Calculated properties

## L12 Fe3Pt in Pm-3m, Au substituting for Fe, 1 in 24
PBEsol results
energy of substitution: 0.3 eV

## CoHfRuSc in F-43m, point defect Ni_Co, on 1 of 8 sublattice sites
PBEsol results
remark: doubtful
energy of substitution: 0.0 eV

## S3SeZn4 in P63mc, point defect P_Se, on 1 of 6 sublattice sites
r²SCAN+D3(BJ)+SOC results
remark: doubtful: it includes the strain energy of another functional's geometry
energy of substitution: 2.0 eV

## FeHf6In2 in P-62m, point defect Ag_In, on 1 of 6 sublattice sites
r2SCAN results
remark: doubtful
energy of substitution: 1.1 eV

## BaRh2Zn2 in I4/mmm, point defect Cs_Ba, on 1 of 5 sublattice sites
BEEF-vdW results
remark: doubtful: it includes the strain energy of another functional's geometry
energy of substitution: 2.8 eV

## C2HgIKN2 in Cmcm, point defect Ga_Hg, on 1 of 6 sublattice sites
PBEsol results
energy of substitution: 0.5 eV

## magnesium metasilicate ilmenite, point defect As_Mg, on 1 of 8 sublattice sites
HSE06 results
energy of substitution: 9.4 eV

## In4MgMnSe8 in R3m, point defect Bi_Se (next to 3 In and 1 Mg), on 1 of 16 sublattice sites
PBEsol results
remark: not the ground state
energy of substitution: 2.2 eV

## Cs2F5NbORb in I4mm, point defect In_Nb, on 1 of 4 sublattice sites
PET-OMat-S (machine-learned potential) results
energy of substitution: 1.7 eV

## AuGa4Pt3Sr2 in C222, point defect Al_Ga (site 1 of 3), on 1 of 12 sublattice sites
r²SCAN+SOC results
energy of substitution: -0.3 eV

## MoOCl4 in I4, P substituting for O, 1 in 4
HSE06+D3(BJ) results
remark: doubtful: it includes the strain energy of another functional's geometry
energy of substitution: 4.8 eV

## Mg2RuH4 in Cmcm, Na substituting for Mg, 1 in 16
LDA results
remark: doubtful: it includes the strain energy of another functional's geometry
energy of substitution: 1.6 eV

## CaSe4Sr3 in Pm-3m, point defect Ag_Sr, on 1 of 12 sublattice sites
r²SCAN+D3(BJ) results
remark: doubtful: it includes the strain energy of another functional's geometry
energy of substitution: 5.9 eV

## SSe7Sn4, point defect Cl_Se (site 7 of 7) in a sheet, on 1 of 21 sublattice sites
HSE06 results
remark: doubtful
energy of substitution: -0.4 eV

## CaYPd5Ge2 in P4/mmm, As substituting for Ge, 1 in 8
optB88-vdW results
remark: doubtful: it includes the strain energy of another functional's geometry
energy of substitution: -0.2 eV

## TiMoC in I41md, V substituting for Mo, 1 in 10
r2SCAN results
energy of substitution: -0.5 eV

## CNb2Se2, point defect Si_C in a sheet, on 1 of 9 sublattice sites
HSE06 results
remark: doubtful: the cells may differ in a second way, such as a distortion that only some of them made, so their differences needn't come from the stated change
energy of substitution: 1.6 eV

## Heusler InMgNi2, point defect Sn_Mg, on 1 of 8 sublattice sites
MS1 results
remark: doubtful: it includes the strain energy of another functional's geometry
energy of substitution: 0.1 eV

## Ca3S8Sc3Zn in R-3m, point defect N_S (6-fold site), on 1 of 16 sublattice sites
r²SCAN+SOC results
remark: doubtful: it includes the strain energy of another functional's geometry
energy of substitution: 1.3 eV

## Ag2CdS4Si in Pmn21, point defect Cl_S (site 1 of 3), on 1 of 16 sublattice sites
vdW-DF-C09 results
remark: doubtful: it includes the strain energy of another functional's geometry
energy of substitution: 1.3 eV

## cobalt(II) telluride in P4/nmm, point defect Br_Te, on 1 of 16 sublattice sites
rVV10 results
energy of substitution: 0.3 eV

## PtTa8 in Fmmm, point defect Zr_Ta (next to 8 Ta), on 1 of 32 sublattice sites
r²SCAN+D3(BJ) results
remark: doubtful: it includes the strain energy of another functional's geometry
energy of substitution: 0.5 eV

## CuNiTi4 in P4/mmm, point defect Mn_Ni, on 1 of 4 sublattice sites
r²SCAN+rVV10 results
energy of substitution: 0.7 eV

## copper germanium sulfide in Fdd2, point defect Se_S (site 1 of 3), on 1 of 12 sublattice sites
PET-MAD-S 1.6 (machine-learned potential) results
energy of substitution: 0.4 eV

## Cu3Au-type MnNi3, point defect Mo_Mn, on 1 of 8 sublattice sites
r²SCAN+rVV10 results
remark: doubtful: it includes the strain energy of another functional's geometry
energy of substitution: 0.9 eV

## Hf2FeSi2 in C2/m, As substituting for Si (next to 1 Fe, 7 Hf and 1 Si), 1 in 12
vdW-DF3-opt1 results
remark: doubtful: it includes the strain energy of another functional's geometry
energy of substitution: 0.0 eV

## Ag3Te2 in P2, point defect Au_Ag (10-fold site), on 1 of 18 sublattice sites
HSE06 results
energy of substitution: 0.2 eV

## Al3As3In2P2 in Cm, point defect Si_P (next to 4 Al), on 1 of 6 sublattice sites
PET-MAD-S 1.6 (machine-learned potential) results
energy of substitution: 2.2 eV

## FeO6Pd2, point defect Co_Pd in a sheet, on 1 of 8 sublattice sites
HSE06 results
remark: doubtful: it includes the strain energy of another functional's geometry
energy of substitution: -2.4 eV

## Ga4Al2PAs5 in R3, Sb substituting for P, 1 in 4
r2SCAN results
energy of substitution: 0.8 eV

## Si13Sn3 in Pm, point defect Ga_Sn (site 2 of 3), on 1 of 6 sublattice sites
r²SCAN-L results
remark: doubtful: it includes the strain energy of another functional's geometry
energy of substitution: -0.4 eV

## PtCu3 in Pm-3m, Li substituting for Pt, 1 in 8
HSE06 results
energy of substitution: 0.3 eV